Calculated properties

HSE run on CsAu₃Tl₂P₂ (R-3m) finished: computed least direct gap = 1.16 eV
r2SCAN+U run on Ca₂AlVO₆ (R-3) finished: magnetic moment = 0.0 μB per atom
r2SCAN+rVV10 run on Rb₂Bi₂(SeO₃)₃F₂ (Cm) finished: formation energy = -1.6 eV per atom
r²SCAN run on LaRu3Ga2 (P6/mmm) finished: density = 9.11 g/cm³, energy above competing phases = 59 meV/atom, cohesive energy = 5.12 eV/atom, states at Fermi level = 0.70 per eV per atom